1. AlIn2GaO6 (R3), -1.5% isotropic strain within the (0001) plane: PBE+D3(BJ) calculated E_gap 2.15 eV
2. CdZnSn2O6 (R3): HSE06@PBE calculated E_gap 2.94 eV
3. CuNiF4 (Cmmm), uniaxially strained by +1.5% along [100]: GGA-PBE (remark: doubtful) calculated E_gap 0.00 eV
4. rutile vanadium(IV) oxide (P42/mnm), ferromagnetic (101) planes stacked antiferromagnetically: GGA-PBEsol calculated E_gap 0.00 eV; vs experiment: VO2 (monoclinic M1, P21/c): optical gap 0.6 eV (insulating phase)
5. TaSiC2 (P3m1), -1% isotropic strain within the (10-10) plane: RPBE calculated E_gap 0.00 eV
6. 3R-copper(I) aluminate: GLLB-SC calculated E_gap 1.78 eV
7. Sr2SnTiO6 (P4/mmm), same cell size and shape as Sr2SnZrO6: HSE calculated E_gap 2.88 eV
8. InGe2TaTe8 (Cm), uniaxially strained by -0.75% along [010]: rev-vdW-DF2 calculated E_gap 0.00 eV